compound	symmetry	system	method	remark	result	measured
Mo2 V1	P-3m1	-	r2SCAN	-	ρ_calc 9.09 g/cc; formation energy ΔEcp relative to the most competing phases 14 meV/atom; cohesive energy 5.43 eV/atom; DOS(EF) 0.52 per eV per atom	-
Cs1 Te3 Y1 Zn1	Cmcm	temperature: 300	r2SCAN	-	κL,c(300 K) from DFT (r2SCAN) + phonon BTE 0.94 W m⁻¹ K⁻¹	-
Bi2 O7 Ti2	Cc	-	r²SCANh, of the electrons alone, at long wavelengths	-	birefringence 0.033; index of refraction (n) 2.436	-
Co3RhSi8	Pm-3m	-	r²SCAN, from the optical spectrum	-	Drude plasma energy ħω_p 5.53 eV	-
Al2 Li15 N2	P3m1	-	r2SCAN	-	modulus of rigidity 11 GPa; Young's modulus 29 GPa	-
Mo1 V2 (001)	I4/mmm	-	r2SCAN	-	specific surface energy 3.0 J/m^2	-
Cd1 Sn1 Te2	P3m1	-	DD-RSH-CAM with spin-orbit coupling	-	calculated bandgap difference (lowest direct − fundamental, DD-RSH-CAM) 0.23 eV	-
Sc3AlN2	P63/mmc	-	r2SCAN	-	calculated bandgap 0.0 eV	-
Co2 Ti13	P-1	-	r²SCAN, for the best-conducting or the mean polarisation	above a zero of ε1 at 0.37 eV that is too damped to count	lowest plasmon energy for the most conductive or the average polarisation 17.18 eV	-
Zr8N7	Fm-3m	-	r2SCAN	-	ρ_calc 7.11 g/cc; formation energy ΔEcp relative to the most competing phases 12 meV/atom; cohesive energy 7.09 eV/atom; DOS(EF) 0.44 per eV per atom	-
Cu1 Ga3 P2 Se2	P-4m2	-	r²SCAN's bands fitted to HSE06's (with spin-orbit coupling)	-	electronic band gap used (HSE06 hybrid functional, spin-orbit effects included) 1.53 eV	-
B1 W1	Cmcm	-	PBEsol	-	ρ_calc 15.60 g/cc; formation energy ΔEcp relative to the most competing phases 81 meV/atom; DOS(EF) 0.42 per eV per atom	B1 W1 (phase not stated): density 16 g/cm³ (tetragonal)